Computed values

[r²SCAN + Landauer transport] S solute at the fcc Ir Σ7 (321)[1̄11] STGB, substitutional at Ir site, 3.62 solute atoms/nm² (remark: this method missed its lab check on pure metals' clean boundaries; the solute changed the boundary's structure; may not be converged): impurity-induced excess boundary resistance (resistance × area) = 0.016 fΩ m², resistance–area product (RA) = 0.771 fΩ m², average electron reflection coefficient = 60.7 %, Landauer conductance per unit area = 0.7877 ×10¹⁵ S/m²
[r²SCAN-D4//ωB97X-D3(BJ)] gas-phase abstraction Cu(iPr-amd) + CH3 → Cu(CH3CH(CH3)NC(CH2)NCH(CH3)CH3) + CH4, iPr-amd: N,N'-diisopropylacetamidinate (remark: the same calculation in ωB97M-V missed its lab check on activation energies): activation enthalpy at 298 K relative to the separated reactants on the doublet surface = 23.8 kJ/mol
[r²SCAN] Ta in Im3̄m, [111] tensile test under a steady hydrostatic tensile preload of 2 GPa, otherwise free to deform, stress and strain zeroed after preloading (remark: the structure may change to another form before the highest stress; past the first instability in r2SCAN): lowest normal-mode frequency of a small supercell at tensile strain ε = 20% (centre-of-mass translations omitted, negative for an unstable mode) = -0.35 THz, lowest normal-mode frequency of a small supercell at tensile strain ε = 32.5% (centre-of-mass translations omitted, negative for an unstable mode) = -1.78 THz
[r²SCAN] a-In–Ga–Zn–O with cation ratio In:Ga:Zn = 2:1:2, Zn atom (bonded to 5 O; to 4 O without the defect; 3.36 Å from the defect) at an O vacancy (charge 0; the missing O was bonded to 1 In, 1 Ga and 1 Zn; nearest metals Ga at 1.5 Å, Zn at 1.6 Å, In at 2.2 Å, Zn at 3.3 Å and Zn at 3.4 Å) (remark: such values missed their lab check; a learned potential made the glass): ⁶⁷Zn quadrupolar coupling constant C_Q = 21.0 MHz, electric-field-gradient (EFG) asymmetry η = 0.88